Simulation summary

c-boron nitride, As(N), charge state +2 / r2SCAN meta-GGA (remark: rough, as its electronic state depends on the k-points; the force constants are rough) / on-site force constant of As (softest direction): 21.6 eV/Å² / on-site force constant of As (intermediate direction): 44.5 eV/Å² / on-site force constant of As (stiffest direction): 44.5 eV/Å²
wurtzite InN (P63mc), As on In's site, charge +2 / HSE06 hybrid DFT / on-site force constant of As (softest direction): 28.1 eV/Å² / on-site force constant of As (intermediate direction): 28.5 eV/Å² / on-site force constant of As (stiffest direction): 28.5 eV/Å²
zinc-blende boron phosphide, As(P), neutral charge state / DFT (PBEsol) / on-site force constant of As (in any direction): 21.7 eV/Å²
α-beryllia, As(O), charge state -1 / DFT (PBEsol) / on-site force constant of As (softest direction): 27.5 eV/Å² / on-site force constant of As (intermediate direction): 27.5 eV/Å² / on-site force constant of As (stiffest direction): 27.7 eV/Å²
zinc-blende AlP (F-43m), As on Al's site, neutral / HSE06 hybrid DFT (remark: from a small supercell, whose images affect the defect strongly) / on-site force constant of As (in any direction): 9.5 eV/Å²
α-gallium(III) oxide (R-3c), As(O), charge state -1 / r2SCAN meta-GGA / on-site force constant of As (softest direction): 13.8 eV/Å² / on-site force constant of As (intermediate direction): 27.1 eV/Å² / on-site force constant of As (stiffest direction): 34.4 eV/Å²
zinc-blende indium(III) phosphide (F-43m), As(In), charge state +2 / r2SCAN meta-GGA / on-site force constant of As (in any direction): 10.8 eV/Å²
alpha-aluminum oxide, As(i), charge state +3 / DFT (PBEsol) / on-site force constant of As (softest direction): 33.8 eV/Å² / on-site force constant of As (intermediate direction): 35.4 eV/Å² / on-site force constant of As (stiffest direction): 35.4 eV/Å²
α-gallium(III) nitride, As(Ga), charge state +2 / DFT (PBEsol) / on-site force constant of As (softest direction): 30.0 eV/Å² / on-site force constant of As (intermediate direction): 31.3 eV/Å² / on-site force constant of As (stiffest direction): 31.3 eV/Å²
wurtzite aluminum nitride (P6_3mc), As(i), charge state -1 / HSE06 hybrid DFT (remark: rough, as a distortion around the defect is nearly unstable) / on-site force constant of As (softest direction): 6.5 eV/Å² / on-site force constant of As (intermediate direction): 27.4 eV/Å² / on-site force constant of As (stiffest direction): 34.4 eV/Å²
wurtzite ZnO (P63mc), As on O's site, neutral, 1 unpaired electron / r2SCAN meta-GGA / on-site force constant of As (softest direction): 10.2 eV/Å² / on-site force constant of As (intermediate direction): 12.6 eV/Å² / on-site force constant of As (stiffest direction): 13.6 eV/Å²
baddeleyite-type hafnia, As(Hf), charge state -1 / DFT (PBEsol) / on-site force constant of As (softest direction): 15.5 eV/Å² / on-site force constant of As (intermediate direction): 17.2 eV/Å² / on-site force constant of As (stiffest direction): 20.7 eV/Å²
zinc-blende AlAs (F-43m) / r2SCAN meta-GGA / on-site force constant of As (in any direction): 11.1 eV/Å²
magnesia (Fm-3m), As(Mg), charge state +3 / r2SCAN meta-GGA / on-site force constant of As (in any direction): 35.9 eV/Å²
bixbyite indium(III) oxide (Ia-3), As(In), indium site of S6 point symmetry, defect with charge +2 e / r2SCAN meta-GGA / on-site force constant of As (softest direction): 23.1 eV/Å² / on-site force constant of As (intermediate direction): 28.0 eV/Å² / on-site force constant of As (stiffest direction): 28.0 eV/Å²
indium gallium zinc oxide (R3m), As(Ga), ordered model, charge q = 0 / HSE06 hybrid DFT / on-site force constant of As (softest direction): 12.1 eV/Å² / on-site force constant of As (intermediate direction): 16.5 eV/Å² / on-site force constant of As (stiffest direction): 20.0 eV/Å²
B3 aluminum antimonide, As(Sb), neutral charge state / HSE06 hybrid DFT / on-site force constant of As (in any direction): 9.4 eV/Å²